Within DFT-PBEsol, the Ca-Pt-Ni compound Ca₂PtNi₃ (space group R-3m) is found to have a K_0 of 118 GPa.